Simulation summary

crystal  space group  case  theory  Mo–Mo distance for the most elongated Mo–Mo neighbor pair under 17.5% shear strain [Å]  Mo–Mo distance for the most elongated Mo–Mo neighbor pair under 21% shear strain [Å]  Mo–Mo distance for the most elongated Mo–Mo neighbor pair under 24.5% shear strain [Å]  Mo–Mo distance for the most elongated Mo–Mo neighbor pair under 26.2% shear strain [Å]  Mo–Mo distance for the most elongated Mo–Mo neighbor pair under 28% shear strain [Å]
Mo  Im-3m, No. 229  fully relaxed (001)[100] shear deformation  DFT (r2SCAN)  2.909  2.948  2.988  3.008  3.028